Calculations on a C atom (in C2H6Pt; bonded to 3 H and Pt; one of 2 alike) of reacted Pt(MeCp)Me3 (split into C8H13Pt (on Si) and CH3 (on Si)) on clean Si(100)-p(2×2) with buckled dimers (areal coverage of 0.85 per square nanometer) with PBEsol ΔSCF on r2SCAN+rVV10 geometries (remark: not checked against measurements; other products may be lower) yield a core-level C 1s binding-energy shift (relative to C bonded to 3 H and Pt in gaseous Pt(MeCp)Me3) of -0.64 eV.
With optB88-vdW//r2SCAN+rVV10, we obtain for the reaction O-H* + HfCp2Me2 → O-Hf(C5H5)Me2* + CpH (HfCp2Me2 = bis(cyclopentadienyl)dimethylhafnium) at a full inhibitor layer of bis(dimethylamino)dimethylsilane (bound by SiMe2(NMe2)2 + H* → SiC4H12N* + C2H7N; 1.7 per nm²), less one molecule per cell, on amorphous HfO2 with 6.7 OH per nm² (1.19 nm² cell) (remark: not checked against measurements; one patch of a glass that a learned potential made) a reaction energy between isolated reactants and isolated products of -0.60 eV.